Computed values

compound & space group & system & theory & calculated bandgap [eV] & lab value \\
\hline
PtInF$_{6}$ & C2/m & - & optB88-vdW & 0.00 & - \\
ordered TiGe$_{0.5}$Si$_{1.5}$ & Cm & - & r2SCAN meta-GGA & 0.00 & - \\
BiSBr & P21/m & - & DD-r2SCANH & 2.54 & BiSBr (SbSI type, Pnma): band gap = 1.88 eV \\
RuRh$_{4}$Al$_{5}$ & P4/mmm & - & HSEsol & 0.00 & - \\
BaSnN$_{2}$ & P4/nmm & - & HISS & 1.48 & - \\
Ra$_{2}$SrSeS$_{2}$ & C2/c & - & HSE06 hybrid DFT & 3.15 & - \\
HfCoPt$_{2}$ & P4/mmm & - & HISS & 0.00 & - \\
cuprite (Cu$_{2}$O) & - & under uniaxial strain of +1.5% in the [111] direction & DFT (PBEsol) & 0.54 & unstrained Cu2O (Pn-3m): band gap = 2.0 eV (bulk) \\
PdGeS$_{4}$ & P2/m & under 8 GPa pressure & optPBE-vdW & 0.00 & - \\
Al$_{5}$N$_{2}$P$_{3}$ & Imm2 & - & HISS & 1.04 & - \\
GeCl$_{2}$ & Pnma & - & GW (G0W0@HSE06) & 3.57 & - \\
ReAg$_{8}$ & I4/mmm & same cell size and shape as RePt$_{8}$ & DFT (PBEsol) & 0.00 & - \\
FeSi2 & P4/mmm & +2% uniaxial strain along [001], other dimensions held & HSE06 hybrid DFT & 0.00 & unstrained FeSi2 (β, Cmce): band gap = 0.87 eV (pseudo-direct, approximate) \\
CsTaOBr2Cl2 & C2 & - & B3PW91 & 3.87 & - \\
ordered Ga$_{0.25}$Al$_{0.75}$Sb & P3m1 & - & rev-vdW-DF2 & 0.40 & - \\
La$_{4}$Rh$_{4}$AgAu & C2/m & - & HSE06 hybrid DFT & 0.00 & - \\
CaNiF$_{6}$ & R$\bar{3}$ & under uniaxial strain of +4.5% in the [1$\bar{1}$00] direction & DD-r2SCANH & 6.71 & - \\
InFeF$_{6}$ & P$\bar{1}$ & under uniaxial strain of -1.5% in the [11$\bar{2}$0] direction & DFT (PBEsol) & 1.44 & - \\
ordered PtSe$_{1.5}$Te$_{0.5}$ & P3m1 & under uniaxial strain of +2% in the [1$\bar{1}$00] direction & HISS & 0.00 & - \\
BiVO$_{4}$ & I4$_{1}$/a & same cell size and shape as YVO$_{4}$ & HSEsol & 2.90 & - \\
ZrRuAl$_{2}$ & F$\bar{4}$3m & - & PBEsol+DMFT & 0.33 & - \\
GaNbO4 & I-4 & - & PBEsol+DMFT & 6.35 & - \\
ScMo$_{2}$B$_{4}$ & Immm & - & r2SCAN+rVV10+SOC & 0.00 & - \\
Rb$_{2}$TlPO$_{4}$ & Imm2 & - & PBEsol0 & 5.75 & - \\